Simulation summary

r²SCAN predicts that hexagonal Au5Ag (space group P-62m) has a density of states within about 0.2 eV of the Fermi level of 0.273 states/eV per atom, a Drude plasma energy (mean over directions) of 8.234 eV, a Drude plasma energy (in the basal plane) of 8.275 eV, a Drude plasma energy (along c) of 8.152 eV, a resistivity times mean free path, ρλ (mean over directions) of 9.581 10⁻¹⁶ Ω m² and a resistivity times mean free path, ρλ (in the basal plane) of 9.439 10⁻¹⁶ Ω m².
MS2 predicts that tetragonal CuAlCl4 (space group I-4) (remark: doubtful: it includes the strain energy of another functional's geometry) has a formation energy of -1.22 eV/atom.
SOGGA11-X gives hexagonal LiBaBi (space group P63/mmc) (at the lattice parameters of LiBaSb) a computed smallest direct gap of 2.405 eV.
HSE gives Ge13C (space group I-4m2) (-2% biaxial strain in the (001) plane) a density of states within about 0.4 eV of the Fermi level of 0.040 states/eV per atom, an energy relative to the unstrained cell of 8.556 meV/atom and a mean in-plane stress, positive in tension of -3.329 GPa.
PET-MAD-S 1.6 (machine-learned potential) gives rhombohedral Zr2GaP (space group R-3m) an elastic constant C44 of 91.41 GPa, a Poisson's ratio (Hill average) of 0.339, a longitudinal speed of sound in a polycrystal of 5.266 km/s, a transverse speed of sound in a polycrystal of 2.596 km/s and an elastic Debye temperature of 322.3 K.
GGA-PBEsol predicts that rhombohedral CaSr4 (space group R-3m) has a volume of 48.7 Å³/atom.
TM predicts that orthorhombic ScGaAl2N4 (space group Cmmm) has a hole mass (harmonic mean over directions) of 0.595 m_e.
HSE gives monoclinic HfTaGe4 (space group C2/m) a formation energy of -0.24 eV/atom.
r2SCAN+D3(BJ) predicts that SrMgZnAl2 (space group I-4m2) (on the lattice of SrMgZnGa2) has a density of states within about 0.2 eV of the Fermi level of 0.393 states/eV per atom.
HSE gives rhombohedral BaSiF6 (space group R-3m) a computed band gap of 10.04 eV.
LDA predicts that hexagonal YPdP (space group P63/mmc) (ε_biax = +3% in the (0001) plane) has an energy relative to the unstrained cell of 26.23 meV/atom and a mean in-plane stress, positive in tension of 7.840 GPa.
GGA-PBEsol predicts that cubic LiCa4Ga3N6 (space group Im-3m) has a hole mass (harmonic mean over directions) of 0.731 m_e, a shear modulus (Hill average) of 34.84 GPa, a Young's modulus (Hill average) of 89.33 GPa, an elastic constant C11 of 127.6 GPa and an elastic constant C12 of 38.69 GPa.
GGA-PBEsol predicts that orthorhombic Fr4AuBr3 (space group Cmmm) (remark: without LO-TO splitting) has a highest zone-center phonon of 80 cm-1.
rVV10 predicts that orthorhombic PtNO2F6 (space group Cmmm) has a formation energy of -1.07 eV/atom.
GGA-PBEsol predicts that orthorhombic ZrGeO4 (space group Cmmm) (ε_biax = -0.75% in the (001) plane) has a computed band gap of 1.37 eV.
HISS gives hexagonal CaMgGe (space group P63/mmc) a density of states within about 0.2 eV of the Fermi level of 0.062 states/eV per atom, a shear modulus (Hill average) of 35.05 GPa, a Young's modulus (Hill average) of 82.70 GPa, an elastic constant C11 of 118.1 GPa, an elastic constant C12 of 37.15 GPa and an elastic constant C13 of 24.58 GPa.
r²SCAN gives InTaF6 (space group Fm-3m) a volume of 25.7 Å³/atom.
HSE predicts that rhombohedral NaAg2ScCl6 (space group R-3) has a volume of 24.6 Å³/atom.
r2SCAN+D3(BJ) predicts that Li2Ta3Nb3O16 (space group C2) has an electron effective mass of 1.65 m_e.
vdW-DF2 predicts that rhombohedral NaSr2LiCl6 (space group R3) has a hole mass (harmonic mean over directions) of 1.662 m_e.
PET-OMat-S (machine-learned potential) predicts that tetragonal Ba2TaS2Se2 (space group I4/mmm) has a bulk modulus of 58 GPa.
r2SCAN+D3(BJ) gives rhombohedral Li5H4F (space group R-3m) (remark: without LO-TO splitting) a highest zone-center phonon of 1181 cm-1.
r²SCAN gives tetragonal TaTiRu3Co3 (space group P4mm) a resistivity from phonons at 300 K (in the basal plane) of 36.37 μΩ cm, a resistivity from phonons at 300 K (along c) of 56.71 μΩ cm, an electron-phonon coupling constant λ of 0.751 and an electrons' mean free path at 300 K of 2.685 nm.
r²SCAN predicts that CaBi (space group P63/mmc) has a volume of 34.8 Å³/atom.